crystal	symmetry	functional	density of states N(E) averaged over approximately E_F ± 0.2 eV [states/eV per atom]
WAl4	I4/m, No. 87	DFT (PBE)	0.515